Within r²SCAN, Y2CoIr3Ge4 (P-4m2) is found to have a formation energy of -0.73 eV per atom.